Simulation summary

Neutral V_O (site 1 of 4) in ordered Mg0.125Zn0.875O (space group C2/m, #12) (calculated in a cell of 48 atoms) was studied in HSE06, where its average outward breathing displacement of the defect's nearest neighbours equals -0.052 Å and its max. displacement of host atoms equals 0.207 Å.

Pb3SSe2 (space group P2_1/m, #11) was studied in WC (remark: doubtful: the gap is so narrow that the bands may be inverted), where its hole effective mass mh* harmonically averaged over directions equals 0.106 mₑ.

Within optPBE-vdW, Si_Ga in ordered In0.75Ga0.25Te0.25Se0.75 (space group R3m, #160) (1/4 substitution) (remark: doubtful) is found to have a total spin magnetic moment of the cell of 0.357 μB and a highest spin magnetic moment among all atomic sites of 0.025 μB.

Within r²SCAN, the (110) ordered Hf2.5Zr0.5Co2 surface (space group P4/mmm, #123) (8.9 Å thick film) is found to have a density of states N(E) averaged over approximately EF ± 0.2 eV of 0.710 states/eV per atom and a highest spin magnetic moment among all atomic sites of 1.380 μB.

Pd_Cu (6-fold site) in ScCu5 (space group P6/mmm, #191) (doped with 6.67% palladium) was studied in r²SCAN+D3(BJ)-ATM, where its density of states N(E) averaged over approximately EF ± 0.4 eV equals 0.507 states/eV per atom.

Within r²SCAN, Na_Ba (5-fold site) in Ba2OFAt (space group C2/m, #12) (1/12 substitution) is found to have a lattice constant a of 14.19 Å, a lattice parameter b of 4.402 Å, a lattice parameter c of 10.68 Å, an average bond length at the dopant site (5 nearest neighbors) of 2.430 Å and a relative change in volume per atom of -1.690 %.

the (110) Pd2Au6Al surface (space group C2/m, #12) (5.8 Å thick film) was studied in HSE12s, where its calculated Eg equals 0.00 eV.

Within optB86b-vdW, TiTe5 (space group Cmcm) (remark: doubtful) is found to have a density of states N(E) averaged over approximately EF ± 0.4 eV of 0.282 states/eV per atom.